transition-state theory on r2SCAN+rVV10 run on bare W(110), reaction MoOCl4 → MoOCl3* + Cl* at a full inhibitor layer of (dimethylamino)trimethylsilane (bound by SiMe3(NMe2) → SiC5H14N* + ½ H2; 2.0 per nm²), 1.48 nm² cell, gas at 10 Pa (remark: not checked against measurements; the inhibitors move aside, over an unknown barrier; with estimated vibrations) finished: Arrhenius activation energy of the reaction from the adsorbed state at 400 °C = 0.61 eV, base-10 logarithm of the Arrhenius A factor for reaction from the adsorbed precursor state in s⁻¹ at 400 °C = 13.2, base-10 logarithm of the unimolecular rate constant from the adsorbed state in s⁻¹ at 400 °C = 8.6, lg(rf / s⁻¹) per site, reverse reaction excluded, T = 400 °C = 4.1
transition-state theory on optB88-vdW//r2SCAN+rVV10 run on amorphous SiO2 with 4.1 OH/nm², reaction Mo(CO)6 → Mo(CO)5* + CO at a full inhibitor layer of (dimethylamino)trimethylsilane (bound by SiMe3(NMe2) + H* → SiC3H9* + C2H7N; 2.8 per nm²), less one molecule per cell,, 1.45 nm² supercell, gas pressure 10 Pa (remark: not checked against measurements; one patch of a glass that a learned potential made; the slab has a lower form; with estimated vibrations) finished: Arrhenius activation energy of the reaction from the adsorbed state at 250 °C = 1.35 eV, base-10 logarithm of the unimolecular rate constant from the adsorbed state in s⁻¹ at 250 °C = -0.2, log10 of the rate constant of the reverse reaction in s⁻¹ at 250 °C = 9.6, Ea,des of the gaseous product at 250 °C (Arrhenius) = 0.15 eV, log10 k in s⁻¹ for the product desorption step at 250 °C = 12.1, log10 of the reactive sticking coefficient at 250 °C = -10.0